Simulation summary

MACE-MPA-0 (machine-learned potential) predicts that Zn5S4Se (R3m) has a bulk modulus B of 67 GPa.